BaAu2SiS3Se (P1)
functional: DFT-r2SCAN
lowest photon energy hν with α ≥ 10 μm⁻¹: 2.944 eV
reflectance at 589 nm: 22.03 %
n at 589 nm: 2.769
k (589 nm): 0.020
n at 193 nm: 2.013
k (193 nm): 1.727

Sr2GeO4 (I4/mmm)
functional: DFT (LDA)
lowest photon energy hν with α ≥ 10 μm⁻¹: 4.019 eV
reflectance at 589 nm: 13.01 %
n at 589 nm: 2.128
k (589 nm): 0.000
n at 193 nm: 2.310
k (193 nm): 0.908

TiSHBr (R3m), on the lattice of TiSHCl
functional: r2SCAN+D3(BJ)
lowest photon energy hν with α ≥ 10 μm⁻¹: 1.705 eV
reflectance at 589 nm: 29.98 %
n at 589 nm: 3.297
k (589 nm): 0.607
n at 193 nm: 1.288
k (193 nm): 1.683

Ba2BiSbO6 (R-3)
functional: DFT-r2SCAN
lowest photon energy hν with α ≥ 10 μm⁻¹: 3.289 eV
reflectance at 589 nm: 16.04 %
n at 589 nm: 2.336
k (589 nm): 0.000
n at 193 nm: 2.163
k (193 nm): 0.834

Cd3S2Se (P63mc), at 2 GPa
functional: TM
lowest photon energy hν with α ≥ 10 μm⁻¹: 2.908 eV
reflectance at 589 nm: 21.02 %
n at 589 nm: 2.665
k (589 nm): 0.255
n at 193 nm: 2.365
k (193 nm): 1.758

Zr2SiGeO8 (I-4m2)
functional: SCAN+rVV10
lowest photon energy hν with α ≥ 10 μm⁻¹: 5.585 eV
reflectance at 589 nm: 11.53 %
n at 589 nm: 2.028
k (589 nm): 0.000
n at 193 nm: 2.671
k (193 nm): 0.829

Al4CO4 (Cmc21), +0.5% uniaxial strain parallel to [100]
functional: DFT-r2SCAN
lowest photon energy hν with α ≥ 10 μm⁻¹: 5.657 eV
reflectance at 589 nm: 8.357 %
n at 589 nm: 1.813
k (589 nm): 0.000
n at 193 nm: 2.273
k (193 nm): 0.406
measured: unstrained Al4CO4 (orthorhombic): refractive index 2.01 (at 589 nm, greatest principal value)

Cu2AlBS4 (Aem2)
functional: DFT-HSE06
lowest photon energy hν with α ≥ 10 μm⁻¹: 3.603 eV
reflectance at 589 nm: 19.69 %
n at 589 nm: 2.595
k (589 nm): 0.001
n at 193 nm: 2.546
k (193 nm): 1.148

In5GaP3Sb3 (Pmm2)
functional: TASK
lowest photon energy hν with α ≥ 10 μm⁻¹: 2.105 eV
reflectance at 589 nm: 31.90 %
n at 589 nm: 3.529
n at 193 nm: 1.316
k (193 nm): 2.408

BaCaGeS4 (P21/m)
functional: DFT-HSE06
lowest photon energy hν with α ≥ 10 μm⁻¹: 4.576 eV
reflectance at 589 nm: 14.95 %
n at 589 nm: 2.261
k (589 nm): 0.000
n at 193 nm: 2.800
k (193 nm): 1.319

skippenite (Bi2Se2Te) (R-3m)
functional: r2SCAN+D3(BJ)
lowest photon energy hν with α ≥ 10 μm⁻¹: 1.470 eV
reflectance at 589 nm: 58.76 %
n at 589 nm: 6.120
k (589 nm): 2.945
n at 193 nm: 1.040
k (193 nm): 1.434

TeO2H2 (P4/mmm), using the TeO2F2 cell parameters
functional: r2SCAN+D3(BJ)
lowest photon energy hν with α ≥ 10 μm⁻¹: 5.806 eV
reflectance at 589 nm: 5.769 %
n at 589 nm: 1.632
k (589 nm): 0.000
n at 193 nm: 1.775
k (193 nm): 0.201

BiAlBr6 (R-3)
functional: DFT-r2SCAN
lowest photon energy hν with α ≥ 10 μm⁻¹: 3.040 eV
reflectance at 589 nm: 19.62 %
n at 589 nm: 2.590
k (589 nm): 0.000
n at 193 nm: 1.304

zinc-blende MgSe (F-43m), +1.5% biaxial strain in the (001) plane
functional: mTASK
lowest photon energy hν with α ≥ 10 μm⁻¹: 6.677 eV
reflectance at 589 nm: 8.606 %
n at 589 nm: 1.830
k (589 nm): 0.000
n at 193 nm: 2.433
k (193 nm): 0.120
measured: unstrained MgSe (halite type, Fm-3m): refractive index 2.48 (at 589 nm)

Ruddlesden–Popper K3Cd2F7 (I4/mmm)
functional: evGW@r2SCAN
lowest photon energy hν with α ≥ 10 μm⁻¹: 10.20 eV
reflectance at 589 nm: 2.224 %
n at 589 nm: 1.351
k (589 nm): 0.000
n at 193 nm: 1.398
k (193 nm): 0.000

PbBi2S4 (Cmcm)
functional: DFT-HSE06
lowest photon energy hν with α ≥ 10 μm⁻¹: 2.140 eV
reflectance at 589 nm: 42.39 %
n at 589 nm: 4.696
n at 193 nm: 0.995
k (193 nm): 2.024

K2TlPO4 (Imm2)
functional: DFT-HSE06
lowest photon energy hν with α ≥ 10 μm⁻¹: 5.356 eV
reflectance at 589 nm: 6.816 %
n at 589 nm: 1.707
k (589 nm): 0.000
n at 193 nm: 2.079
k (193 nm): 0.451

MgCdTe2 (Amm2), +3% uniaxial strain along [010], other dimensions held
functional: DFT-HSE06
lowest photon energy hν with α ≥ 10 μm⁻¹: 3.138 eV
reflectance at 589 nm: 20.40 %
n at 589 nm: 2.647
k (589 nm): 0.021
n at 193 nm: 2.304
k (193 nm): 2.205

Pb2CuInO3S (P4/nmm)
functional: SG4
lowest photon energy hν with α ≥ 10 μm⁻¹: 1.683 eV
reflectance at 589 nm: 32.27 %
n at 589 nm: 3.330
k (589 nm): 0.957
n at 193 nm: 1.819
k (193 nm): 2.025

PbGeAs2 (I-42d)
functional: LAK
remark: doubtful: it relaxed to a cell whose proportions differ from the given one's by over 8%
lowest photon energy hν with α ≥ 10 μm⁻¹: 1.081 eV
reflectance at 589 nm: 47.78 %
n at 589 nm: 3.809
k (589 nm): 2.460
n at 193 nm: 0.932
k (193 nm): 2.105

chalcopyrite MgSiP2 (I-42d), +1% uniaxial strain along [100]
functional: DFT-PBEsol
lowest photon energy hν with α ≥ 10 μm⁻¹: 2.630 eV
reflectance at 589 nm: 32.85 %
n at 589 nm: 3.685
k (589 nm): 0.044
n at 193 nm: 1.453
k (193 nm): 2.600

Ag4InGaAl2S8 (Amm2)
functional: DFT-PBEsol
lowest photon energy hν with α ≥ 10 μm⁻¹: 2.803 eV
reflectance at 589 nm: 24.01 %
n at 589 nm: 2.894
k (589 nm): 0.267
n at 193 nm: 2.216
k (193 nm): 1.901

Bi3GaS3Te3 (Pm)
functional: r2SCAN+rVV10
lowest photon energy hν with α ≥ 10 μm⁻¹: 1.786 eV
reflectance at 589 nm: 47.07 %
n at 589 nm: 4.983
k (589 nm): 1.365
n at 193 nm: 0.958
k (193 nm): 1.582

Na2MnSnS4 (I-4)
functional: DFT-HSE06
remark: doubtful: the result may have an error that comes from the set-up or the analysis
lowest photon energy hν with α ≥ 10 μm⁻¹: 2.987 eV

Ge2PN3 (P21)
functional: DD-RSH-CAM
lowest photon energy hν with α ≥ 10 μm⁻¹: 2.739 eV
reflectance at 589 nm: 27.54 %
n at 589 nm: 3.208
k (589 nm): 0.000
n at 193 nm: 2.462
k (193 nm): 1.753

Ti2PtNiSi2 (R3m), +2.4% uniaxial strain along [11-20]
functional: DFT-r2SCAN
lowest photon energy hν with α ≥ 10 μm⁻¹: 1.573 eV
reflectance at 589 nm: 54.93 %
n at 589 nm: 5.718
k (589 nm): 2.371
n at 193 nm: 1.992
k (193 nm): 2.437

BNH5Cl (Cmc21)
functional: rev-vdW-DF2
lowest photon energy hν with α ≥ 10 μm⁻¹: 6.458 eV
reflectance at 589 nm: 6.955 %
n at 589 nm: 1.716
k (589 nm): 0.000
n at 193 nm: 2.185
k (193 nm): 0.129

MgTe (P42/mnm), +1% uniaxial strain parallel to [100]
functional: RS-DDH
lowest photon energy hν with α ≥ 10 μm⁻¹: 4.350 eV
reflectance at 589 nm: 15.26 %
n at 589 nm: 2.282
k (589 nm): 0.000
n at 193 nm: 2.244
k (193 nm): 2.149

SO3 (P21/c), +2.25% shear strain between [001] and [010]
functional: HSE06+D3(BJ)
lowest photon energy hν with α ≥ 10 μm⁻¹: 8.481 eV
reflectance at 589 nm: 5.785 %
n at 589 nm: 1.633
k (589 nm): 0.000
n at 193 nm: 1.801
k (193 nm): 0.000

Na2LiAg3C6 (R32)
functional: DSH
lowest photon energy hν with α ≥ 10 μm⁻¹: 5.253 eV
reflectance at 589 nm: 8.358 %
n at 589 nm: 1.813
k (589 nm): 0.000
n at 193 nm: 2.036
k (193 nm): 0.814

β-SnS, -1.6% uniaxial strain parallel to [010]
functional: TASK
lowest photon energy hν with α ≥ 10 μm⁻¹: 1.890 eV
reflectance at 589 nm: 41.30 %
n at 589 nm: 4.371
k (589 nm): 0.966
n at 193 nm: 1.331
k (193 nm): 2.097
measured: unstrained SnS (orthorhombic): refractive index 3.6 (single crystal, infrared, extrapolated to zero wavelength, excluding lattice and free-carrier parts, infrared reflection)

RuCu2O2F4 (C2/m), using the RuAg2O2F4 cell parameters
functional: DFT-HSE06
lowest photon energy hν with α ≥ 10 μm⁻¹: 1.542 eV
reflectance at 589 nm: 50.20 %
n at 589 nm: 3.239
k (589 nm): 2.837
n at 193 nm: 1.518
k (193 nm): 0.415